Calculated properties

Calculations on cubic PbF2(111) covered by monoclinic V2O5(001) with r²SCAN+rVV10 yield a work of separation of 0.241 J/m², a shortest distance across of 3.00 Å and an interface dipole of 0.426 eV.
Calculations on hexagonal MoTe2(0001) covered by cubic PrN(100) with r²SCAN+rVV10 yield a work of separation of 0.542 J/m², a shortest distance across of 3.41 Å and an interface dipole of -1.06 eV.
With r²SCAN+rVV10, we obtain for C2/c Cu6Sn5(001) on C2/c SrSiO3(100), fit 2 (remark: this method failed a lab check: work of separation) a work of separation of 0.863 J/m².
With r²SCAN+rVV10, we obtain for I4/mmm WSi2(001) on I4/mmm SrO2(001) (remark: this method failed a lab check: work of separation) a work of separation of 4.09 J/m².
With r²SCAN+rVV10 with HSE06 band edges, we obtain for rhombohedral SrCN2(11-20) on top of orthorhombic Ba2ZnAs2(110), fit 2 a valence offset (film less substrate) of -2.41 eV and a conduction offset (film less substrate) of 0.880 eV.
With r²SCAN+rVV10, we obtain for tetragonal Cu2CdGeSe4(001) covered by cubic BAs(110) a work of separation of 0.382 J/m², a shortest distance across of 2.18 Å and an interface dipole of -0.0832 eV.
Calculations on YAlTe3 (Pnma) with DFT-r2SCAN yield a smallest cell that fits 4H-SiC(0001) within 2% of 148 Å² and a strain at the best simple match to 4H-SiC(0001) of 24.2 %.
Calculations on cubic Li2O(111) covered by cubic ZrO2(111) with r²SCAN+rVV10 yield a work of separation of 0.665 J/m², a shortest distance across of 1.94 Å and an interface dipole of 2.68 eV.
Calculations on monoclinic Lu2Si2O7(110) covered by cubic Ta(100) with r²SCAN+rVV10 yield a shortest distance across of 2.10 Å and an interface dipole of 1.10 eV.
With r²SCAN+rVV10, we obtain for orthorhombic BaGeO3(001) covered by cubic Pd(111) (remark: this method failed a lab check: work of separation) a work of separation of 0.983 J/m².
With DFT-r2SCAN, we obtain for Be on HfSiO4 (remark: a learned potential made the glass) a work function of the parted electrode of 4.25 eV and a unrelaxed work of separation of 1.97 J/m².
Calculations on a TiSi/Ge(001) Schottky junction with DFT-r2SCAN yield an interface energy of 1.02 J/m².